Mg4Zn4P12ON24 (space group R3m) | r²SCAN+rVV10 | energy of formation -0.8 eV/atom